1. LaAu2Cd3 in P6/mmm: the learned potential PET-MAD, at its own relaxed structure and not DFT's V_0 (MLIP-relaxed structure) 22.35 A^3/atom, MLIP formation energy (MLIP-relaxed structures) -0.471 eV/atom, MLIP energy above competing phases (MLIP-relaxed structures) 27 meV/atom
2. rhombohedral NaY4C2H in R-3m: the learned potential PET-MAD, at its own relaxed structure and not DFT's V_0 (MLIP-relaxed structure) 21.69 A^3/atom, MLIP formation energy (MLIP-relaxed structures) -0.427 eV/atom, MLIP energy above competing phases (MLIP-relaxed structures) 34 meV/atom